First-principles data

O6P2Pd (Pmna, No. 53), (0 1 0) slab, half a plane of Pd termination above 2 O, from the bulk band edges / HSE / CBM depth below vacuum: 4.38 eV
F3ISn2 (Cmcm, No. 63), (1 7 2) slab, F3ISn2 termination above F3ISn2, from the bulk band edges / HSE / CBM depth below vacuum: 2.72 eV
CsDySe3Zn (Cmcm, No. 63), (1 3 0) slab, Zn termination above Cs, from the bulk band edges / r2SCAN+rVV10 (remark: 4f levels left out) / CBM depth below vacuum: 2.44 eV
F6LiRu (R-3, No. 148), (01-12) slab, F termination above 2 F, from the bulk band edges / HSE / CBM depth below vacuum: 6.95 eV
BaFe4O7 (P63/m, No. 176), (10-11) slab, O termination above O and Fe, from the bulk band edges / HSE / CBM depth below vacuum: 2.75 eV
As4Ba3Si2 (C2/c, No. 15), (0 0 1) slab, Si termination above As, from the bulk band edges / r2SCAN+rVV10 / CBM depth below vacuum: 2.93 eV
BF5Mg (C2/c, No. 15), (1 0 0) slab, F termination above MgBF3, from the bulk band edges / HSE / CBM depth below vacuum: 1.07 eV
PbSnTe2 (R3m, No. 160), (10-14) slab, Te termination above Pb, from the bulk band edges / HSE / CBM depth below vacuum: 3.51 eV
AgInSTe (I212121, No. 24), (1 1 0) slab, Te termination above AgIn, from the bulk band edges / HSE / CBM depth below vacuum: 4.66 eV
BiTa7O19 (P-6c2), (0001) surface, ending in half a plane of O over O, from the bulk band edges / HSE / CBM depth below vacuum: 5.73 eV
Sr2AgAuO4 (C2/m), (010) surface, ending in half a plane of Sr over O, from the bulk band edges / HSE / CBM depth below vacuum: 0.33 eV
kyawthuite (BiSbO4) (C2/c), (11-1) surface, ending in O over Bi and O, from the bulk band edges / r²SCAN / CBM depth below vacuum: 3.19 eV
MgO3Pd (R3c, No. 161), (10-14) slab, half a plane of O termination above O and Pd, from the bulk band edges / HSE / CBM depth below vacuum: 5.99 eV
BaBiBS4 (C2/m), (001) surface, ending in 2 S over B, from the bulk band edges / HSE / CBM depth below vacuum: 3.59 eV
zirconium triselenide (Cmcm, No. 63), (0 1 0) slab, 2 Se termination above Zr, from the bulk band edges / HSE / CBM depth below vacuum: 4.77 eV
Ag3PO4 (C2/c), (11-1) surface, ending in half a plane of Ag over O, from the bulk band edges / HSE / CBM depth below vacuum: 4.70 eV
OSi2Sr6 (P21/c, No. 14), (0 1 0) slab, Sr termination above Sr and Si, from the bulk band edges / HSE / CBM depth below vacuum: 1.49 eV
Ru2CrGe (Fm-3m), (111) surface, ending in half a plane of Ru over Cr, from the bulk band edges / r²SCAN / CBM depth below vacuum: 3.71 eV
BaCrO7P2 (P-1, No. 2), (0 0 1) slab, BaO termination above PO2, from the bulk band edges / r2SCAN+U / CBM depth below vacuum: 1.30 eV
CaIn2P2 (P63/mmc, No. 194), (10-11) slab, half a plane of CaIn2 termination above In, from the bulk band edges / HSE / CBM depth below vacuum: 1.88 eV
Mg5Te4Se (P3m1), (10-10) surface, ending in Mg5Te5 over Mg5Te3Se2, from the bulk band edges / HSE / CBM depth below vacuum: 3.71 eV
Al4P6S18 (C2, No. 5), (2 0 1) slab, 2 S (out of 3 S) termination above P, 3 S, Al, S (out of 3 S) and P, from the bulk band edges / HSE / CBM depth below vacuum: 3.93 eV
anti-Ruddlesden–Popper As2Ba4O (I4/mmm, No. 139), (1 0 1) slab, Ba termination above As, from the bulk band edges / HSE / CBM depth below vacuum: 1.18 eV
ordered Mg0.75Zn0.25Te (P-43m, No. 215), (2 1 0) slab, Te termination above MgZn, from the bulk band edges / HSE / CBM depth below vacuum: 3.39 eV
AlCa2FO9Si2Ti (P1, No. 1), (1 1 0) slab, 2 O termination above 2 O and Ca2AlTiSi2OF, from the bulk band edges / r²SCAN / CBM depth below vacuum: 3.67 eV
Ag2BaMgO8V2 (P-3, No. 147), (11-20) slab, half a plane of O termination above half a plane of O and O, from the bulk band edges / r²SCAN / CBM depth below vacuum: 3.15 eV
skutterudite iridium triarsenide, (1 1 0) slab, 2 As termination above Ir2As2, from the bulk band edges / r²SCAN / CBM depth below vacuum: 4.19 eV
titanium oxysulfate (Pnma, No. 62), (1 0 0) slab, O termination above S, from the bulk band edges / HSE / CBM depth below vacuum: 6.04 eV
β-K2SO4-type rubidium tetrabromozincate, (0 0 1) slab, Rb termination above 2 Br, from the bulk band edges / r2SCAN+rVV10 / CBM depth below vacuum: 1.89 eV
BaMoO6Se (P21/c, No. 14), (1 1 -1) slab, O termination above BaOSe and O, from the bulk band edges / HSE / CBM depth below vacuum: 2.78 eV
BiCuMgS3 (P21/m, No. 11), (1 0 -1) slab, Bi termination above S, from the bulk band edges / r²SCAN / CBM depth below vacuum: 2.92 eV
In2(C2O4)(SeO3)2·4H2O (P-1, No. 2), (0 0 1) slab, O termination above O and H, from the bulk band edges / HSE / CBM depth below vacuum: 2.55 eV